DFT results

Calculations on the CoNi2Te2(110) surface (Ibam, No. 72) (10.3 Å slab) with HISS yield a vacuum work function of 4.7 eV.

Calculations on the Co2SiZn(110) surface (P4/mmm, No. 123) (3.8 Å slab) with DFT-PBEsol yield a vacuum work function of 4.9 eV.

Calculations on the Heusler GaNi2Zr(110) surface (4.3 Å slab) with r2SCAN+SOC yield a vacuum work function of 3.8 eV.

With DFT (r2SCAN), we obtain for the InTa3(110) surface (P4/mmm, No. 123) (4.8 Å slab) a vacuum work function of 4.8 eV.

Calculations on a (100) surface slab of TiY8 (around 10 Å thick, {110} surface in the parent cubic setting, substitutional Sc on the outermost Y sites) with DFT (r2SCAN) yield a vacuum work function of 3.3 eV.

With MS-PBEl, we obtain for the PtSi(100) surface (I4/mcm, No. 140) (8.2 Å slab) a vacuum work function of 4.6 eV. Experiment gives PtSi (Pnma) a work function of 4.97 eV.

With DFT (r2SCAN), we obtain for the Ga3Nb5(101) surface (I4/mcm, No. 140) (11.3 Å slab) a vacuum work function of 4.0 eV.

Calculations on the CaGaScZn(110) surface (F-43m, No. 216) (7.3 Å slab) with DFT (r2SCAN) yield a vacuum work function of 3.6 eV.